{"compound": "Ni2AuIn", "space_group": "P4/mmm", "system": "+1.5% biaxial strain in the (100) plane", "method": "r²SCAN", "electronic DOS in a window of about ±0.2 eV centered on the Fermi energy [states/eV per atom]": 0.318, "average vF [10⁵ m/s]": 3.771, "energy relative to the unstrained structure [meV/atom]": 3.965, "avg. in-plane stress (+ = tension) [GPa]": 3.045}
{"compound": "MnAgCuAl", "space_group": "F-43m", "system": "+1% biaxial strain in the (001) plane", "method": "GGA-PBEsol", "electronic DOS in a window of about ±0.2 eV centered on the Fermi energy [states/eV per atom]": 0.342, "average vF [10⁵ m/s]": 7.635, "spin polarization ratio near the Fermi energy [%]": -8.12, "maximum local spin moment [μ_B]": 3.536, "magnetocrystalline anisotropy per atom (positive favours an easy axis over an easy plane) [meV/atom]": 0.003, "magnetocrystalline anisotropy energy density (positive for an easy axis) [MJ/m³]": 0.030}
{"compound": "uranium copper phosphide UCuP2", "space_group": "I4/mmm", "method": "LDA (VWN)", "electronic DOS in a window of about ±0.2 eV centered on the Fermi energy [states/eV per atom]": 1.387, "spin polarization ratio near the Fermi energy [%]": 58.13, "maximum local spin moment [μ_B]": 1.320}
{"compound": "copper zirconium phosphide CuZrP2", "space_group": "P4/nmm", "system": "at p = 1.5 GPa", "method": "WC", "electronic DOS in a window of about ±0.2 eV centered on the Fermi energy [states/eV per atom]": 0.330}